Q: What does HSE give for HgGeTe [P3m1]?
A: The computed VBM–CBM gap is 0.0 eV.

Task: estimate the HSE result for Sr<sub>4</sub>HfPbO<sub>8</sub> [P2/m, #10] ([001], [010] shear strain component = +6.75%).
Answer: computed VBM–CBM gap 3.4 eV

Task: estimate the MS-PBEl result for BaHfBi<sub>2</sub> [R-3m, #166] ((0001) biaxial strain, ε = -2%).
Answer: computed VBM–CBM gap 0.0 eV

Task: estimate the HISS result for Hf2TiN3 [Immm].
Answer: computed VBM–CBM gap 0.0 eV

Task: estimate the HISS+SOC result for VZrCN [P4/nmm, #129] (using the VTiCN cell parameters).
Answer: computed VBM–CBM gap 0.0 eV

Task: estimate the HSEsol result for BaInAl<sub>2</sub>Ge [Imm2, #44].
Answer: computed VBM–CBM gap 0.0 eV

Task: estimate the HSE result for AlAsO4 [P21].
Answer: computed VBM–CBM gap 6.3 eV

Task: estimate the DD-r2SCANH result for LiLuS<sub>2</sub> [I4<sub>1</sub>/amd, #141].
Answer: computed VBM–CBM gap 3.5 eV